Computed values

## Li3SbSe4(301) surface (Pna2_1, orthorhombic)
r²SCAN+rVV10 results
surface energy: 0.38 J/m²

## LiNiSn (P-62m)
r2SCAN meta-GGA results
largest atomic moment: 0.28 μB
magnetisation: 0.05 T
size of the spin polarisation at Fermi level: 28 %
lead of parallel spins over the best other order: 6 meV per magnetic atom

## rock-salt vanadium monocarbide (Fm-3m, cubic)
DFT (PBEsol) results
shear modulus: 229 GPa
Young's modulus: 558 GPa
experiment: shear modulus = 157 GPa (298 K), Young's modulus = 434 GPa (B1)

## Na2Ti6C3O6 (C2/m, monoclinic)
r2SCAN meta-GGA results
shear modulus: 79 GPa
Young's modulus: 197 GPa